Calculated properties

formula, space group, system, theory, remark, energy with respect to the ferromagnetically initialized state [meV per Ni atom]
Ni₃In, "P6₃/mmc, #194", spin polarisation off, r2SCAN meta-GGA, doubtful: it includes the strain energy of another functional's geometry, 17.48